Simulation summary

Formula & Symmetry & Case & Functional & Remark & Result \\
\hline
Na$_{3}$In$_{2}$CoO$_{6}$ & #12 & nitrogen dopant on an oxygen site (NO) (6-fold site), 16.7% N & r2SCAN & - & total magnetization of the cell 1 μB; largest on-site spin moment 0.454 μB \\
GeSi2 & C2/m & neutral Si vacancy (site 3 of 4), 72-atom cell & PBEsol & doubtful & total magnetization of the cell 0.187 μB; largest on-site spin moment 0.023 μB \\
Mg3CdZn2O6 & P3m1 & N substituting for O (site 2 of 6), 16.7% N & HSEsol & doubtful & total magnetization of the cell 0.998 μB; largest on-site spin moment 0.664 μB \\
Y$_{6}$ScAlN$_{8}$ & #12 & carbon dopant on a nitrogen site (CN) (site 3 of 4), 6.25% C & PBEsol & - & total magnetization of the cell 1.041 μB; largest on-site spin moment 0.259 μB \\
MgZn4O5 & Imm2 & Fe substituting for Zn (site 2 of 2), 25% Fe & LDA+U & - & total magnetization of the cell 4.053 μB; largest on-site spin moment 3.668 μB \\
Ga$_{3}$Al$_{3}$As$_{5}$Sb & #1 & neutral antimony antisite on the aluminum site (SbAl) (site 2 of 3), 24-atom cell & revPBE & - & total magnetization of the cell 0.000 μB; largest on-site spin moment 0.000 μB \\
InBF$_{4}$ (indium(I) tetrafluoroborate) & #62 & neutral fluorine vacancy defect (VF) (site 1 of 3), 24-atom cell & WC & - & total magnetization of the cell 1 μB; largest on-site spin moment 0.396 μB \\
ordered Zr$_{0.5}$Ti$_{0.5}$S$_{2}$ & #164 & phosphorus dopant on a sulfur site (PS) (next to 3 Zr), 1 in 16 & r2SCAN0 & doubtful & total magnetization of the cell 0.500 μB; largest on-site spin moment 0.136 μB \\
MnAs$_{2}$O$_{6}$ & #162 & neutral arsenic vacancy defect (VAs), 27-atom cell & PBE & - & total magnetization of the cell 10 μB; largest on-site spin moment 2.567 μB \\
In5Sc3N8 & Cmm2 & Zn substituting for In (site 3 of 4), 10% Zn & PW91 & doubtful & total magnetization of the cell 0.333 μB; largest on-site spin moment 0.103 μB \\
ordered Mg$_{0.25}$Zn$_{0.75}$O & #215 & neutral zinc vacancy defect (VZn), 32-atom cell & PBE & - & total magnetization of the cell 2 μB; largest on-site spin moment 0.243 μB \\
InGa$_{2}$P$_{3}$ & #186 & neutral indium vacancy defect (VIn), 36-atom cell & LDA & doubtful & total magnetization of the cell 0.950 μB \\
SnTi$_{2}$S$_{6}$ & #164 & bismuth dopant on a sulfur site (BiS) (site 1 of 3), 4.17% Bi & PBE+D3(BJ) & doubtful & total magnetization of the cell 0.368 μB; largest on-site spin moment 0.065 μB \\
NiO (nickel oxide) & #166 & gallium dopant on a nickel site (GaNi), 1 in 14 & PBE & doubtful: the moment doesn't fit the electron count, so bands are partly filled on this k-mesh & total magnetization of the cell 1.446 μB; largest on-site spin moment 1.327 μB \\
Mg$_{2}$SnGeO$_{6}$ & #146 & aluminum dopant on a germanium site (AlGe), 1 in 4 & r2SCAN+D3(BJ) & - & total magnetization of the cell 1 μB; largest on-site spin moment 0.106 μB \\
LaYO3 & P-3m1 & Ba substituting for La, 1 in 6 & PBE & - & total magnetization of the cell 1 μB; largest on-site spin moment 0.097 μB \\